Within HSE, N on Si's site near the interface of pseudomorphic Si0.75Ge0.25 on Si(001) (7.9 Å into the Si0.75Ge0.25 from interface 1, at a site bonded to 1 Ge + 3 Si) (remark: one site in one model) is found to have a total spin magnetization in charge state +1 of 0.00 μ_B, a d(N–Si), shortest bond of the N atom, q = +1 of 1.960 Å and an IAO atomic charge of N for the defect in charge state +1 of -0.79 e.

a Si vacancy near the interface of SiO2 on relaxed Si0.5Ge0.5(001) (4.9 Å into the Si0.5Ge0.5 from interface 2, at a site bonded to 2 Ge + 2 Si) was studied in HSE (remark: one site in one model; the defect moves or rebonds away from this site; its rebonding leaves an atom further out short of a bond), where its total spin magnetization in charge state -2 equals 0.00 μ_B and its closest Si–Si distance across the vacancy at charge -2 equals 2.36 Å.

Si_Hf near the o-Hf₀.₅Zr₀.₅O₂(100)/a-SiO₂ interface (o-Hf₀.₅Zr₀.₅O₂, d = 4.5 Å from interface 1, 7 O neighbours) was studied in HSE (remark: one site in one model), where its total spin magnetization in charge state -1 equals 1 μ_B, its d(Si–O), shortest bond of the Si atom, q = -1 equals 1.677 Å, its IAO atomic charge of Si for the defect in charge state -1 equals 1.26 e and its maximum on-site spin moment from Hirshfeld partitioning, on Si, charge state -1 equals 0.55 μ_B.

an O vacancy with added 2 H near the interface of Al₂O₃ on 4H-SiC(0001) (d = 0.8 Å into a-Al₂O₃ from interface 1, 4H-SiC(0001) Si face / a-Al₂O₃) was studied in HSE (remark: one site in one model), where its total spin magnetization in charge state 0 equals 0.00 μ_B.